Computed values

MACE-MPA-0 (machine-learned potential) gives La3C (R-3m) an elastic constant C44 of 4.67 GPa, a Poisson's ratio (Hill average) of 0.348, a longitudinal speed of sound in a polycrystal of 2.669 km/s, a transverse speed of sound in a polycrystal of 1.288 km/s and an elastic Debye temperature of 139.2 K.